First-principles data

Ba2SrAs in R3m, rhombohedral / r²SCAN+rVV10 / E_form -0.8 eV/atom
Sr2Bi in I4/mmm / r²SCAN+rVV10 / E_form -0.9 eV/atom
ScPt2Au in I4/mmm / r2SCAN meta-GGA / E_form -0.9 eV/atom
trirutile-type lithium hexafluoromolybdate(IV) in P42/mnm, tetragonal / r²SCAN+U / E_form -3.0 eV/atom
Ti4VNi3 in P4/mmm / r2SCAN meta-GGA / E_form -0.3 eV/atom
Ti6Ta2Mo in P-3, trigonal / r2SCAN meta-GGA / E_form 0.0 eV/atom
Y3P2 in Pnma, orthorhombic / r2SCAN meta-GGA / E_form -1.4 eV/atom
Au2GaSn in Pmmn / r2SCAN meta-GGA / E_form -0.2 eV/atom
RbLaCu2P2 in P-3m1 / r2SCAN meta-GGA / E_form -0.8 eV/atom
CsKFe2Br8 in P-1 / r²SCAN+U+rVV10 / E_form -1.1 eV/atom
Rb2Hg2CdSe4 in C2/m / r²SCAN+rVV10 / E_form -0.8 eV/atom
RbPd2Cl8 in C2/m / r²SCAN+rVV10 / E_form -0.9 eV/atom
Y5Co2Ir in I4/mcm, tetragonal / r2SCAN meta-GGA / E_form -0.3 eV/atom
Ti2MnPdSb2 in R3m / r2SCAN meta-GGA / E_form -0.5 eV/atom
TiAg3Zn4 in P4/mmm, tetragonal / r2SCAN meta-GGA / E_form -0.1 eV/atom
Gd4Au2O9 in Pbcn, orthorhombic / r2SCAN meta-GGA / E_form -2.6 eV/atom